First-principles data

According to DFT-HSE06, Lu6WO12 (R-3, rhombohedral) has an E_form of -3.40 eV atom⁻¹.
According to DFT-r2SCAN, La2AsF2 (P-3m1, trigonal) has a density of 5.98 g/cm3, an energy above the convex hull of competing phases of 47 meV/atom, an E_coh per atom of 5.59 eV atom⁻¹ and a total DOS at the Fermi energy of 0.55 per eV per atom.